## O_i in the interfacial region of HfO$_2$ on Si(001), 0.6 Å into the Si from interface 2, the lower (001) face of Si against HfO2, bonded to 2 Si at charge 0, bonded to 1 Hf + 1 Si at charge -2
HSE06 results
remark: one site in one model; its rebonding leaves an atom further out short of a bond; the defect moves or rebonds away from this site; its depth differs with its charge; this method missed its lab check
A$_{iso}$(29Si) of the atom with the highest spin population, q = -1: -249.0 MHz

## amorphous mixed oxide of indium, gallium and zinc in the atomic proportions 5:1:6, Zn atom (bonded to 4 O; 3.89 Å from the defect) at interstitial H (charge -1; as H on metal; nearest metals Zn at 1.6 Å, In at 2.0 Å, In at 3.3 Å, In at 3.3 Å and Zn at 3.4 Å)
HSE06 on r2SCAN geometries results
remark: such values missed their lab check; a learned potential made the glass; usually not the lowest form at this charge; the sign means little, as η is near 1
C_Q(⁶⁷Zn): -21.9 MHz

## the aqueous cleavage of the Si-O bond of SiH(CH3)2-OSiH3 (a cluster model of a silylated oxide or low-k film) by water, 3 further explicit waters, in pure water, direct path with no adduct
B3LYP-D4/C-PCM results
remark: this method missed its lab check
Gibbs free energy rise ΔG (25 °C, between the two barrier-defining points of ωB97M-V): 128.7 kJ mol⁻¹

## wurtzite GaN [P63mc], Be on Ga's site next to a vacancy of Ga, charge -1, spin 3/2, about C1 symmetry, nucleus: Ga with 4 N at 1.93 to 1.95 Å, 3.93 Å from the atom with the most spin
r2SCAN on HSE06 geometries results
integrated spin magnetization in the atom's Voronoi volume: -0.004 electrons

## HfO2 [Pca21], F on O's site next to interstitial H, charge -1, spin 1/2, on the O site with 3 Hf at a mean 2.10 Å, about C1 symmetry, nucleus: O with 3 Hf at 2.07 to 2.15 Å, 2.07 Å from the atom with the most spin
DD-PBE0 on HSE06 geometries results
remark: this charge is never the stable one; the electron may be partly the host's own
isotropic hyperfine parameter a for ¹⁷O: -10.7 MHz
axial component of the ¹⁷O hyperfine tensor, (A∥ − A$_{iso}$)/2: -5.35 MHz
C$_Q$(¹⁷O): 1.88 MHz
integrated spin magnetization in the atom's Voronoi volume: 0.068 electrons

## AlN, B$_\text{Al}$–Va$_\text{N}$, net spin 1 μB at charge 0 and 0 μB at charge -1
DD-r2SCAN results
remark: a lower electronic state was found; one vibration describes it poorly; such barriers missed their lab check, and real ones can be far lower
E$_b$,n (classical, CC diagram, q = 0 before capture): 0.02 eV
E$_b$ (Marcus), electron capture, q = 0: 0.01 eV
Marcus activation energy for hole capture by the defect in charge state -1: 1.99 eV

## α-cristobalite SiO$_2$(101) surface with 4.9 NH$_2$ groups per nm², Cl atom (no bond to the surface; accepting 3 H bonds from N) of reacted HCl (split into Cl (with no bond to the surface) and H (on N)), coverage 0.61 per nm²
r2SCAN ΔSCF on r2SCAN+rVV10 geometries results
remark: its lab check passed, but had no case like this; one of several forms of this termination; the surface is metastable, as it has a lower form; other products may be lower
Cl 2p3/2 binding energy (referenced to the vacuum level of the adsorbate-free surface, calibrated to one measured line): 201.34 eV

## In–N bond cleavage in InCl$_2$(H$_2$O)-NHIn(OH)$_2$(H$_2$O) (a cluster model of InN) by OH⁻ in aqueous solution, 3 further explicit waters, etchant at 1 mol/L, hydrolysis
r2SCAN-D4/SMD//B3LYP-D4 results
remark: this method missed its lab check; the metal has fewer neighbors than in many solids, so may react far more easily than its film; the metal may hold too few waters; ωB97M-V's barriers on metals are below measured ones; forms with a further bridge, which can be much lower, were left out
free energy of activation ΔG$_{act}$ (25 °C, max. rise from reactants or any prior minimum): 55.8 kJ mol⁻¹
log10 of the reaction rate per bond in 1/s from the Eyring equation at 25 °C with 1 M etchant: 3.0